Compound; Symmetry; Functional; Result
Cs3GeF7; P4/mbm; DFT (r2SCAN); "elastic constant (C11) 30.9 GPa; elastic constant (C12) 23.2 GPa; elastic constant (C13) 20.8 GPa; elastic constant (C33) 50.5 GPa; elastic constant (C44) 16.5 GPa; elastic constant (C66) 14.9 GPa"
C7H4BClF3KO; P21/c; r2SCAN+rVV10; "elastic constant (C44) 3.1 GPa; elastic constant (C55) 1.0 GPa; elastic constant (C66) 10.4 GPa; elastic constant (C15) 3.4 GPa; elastic constant (C25) -0.5 GPa; elastic constant (C35) -0.8 GPa"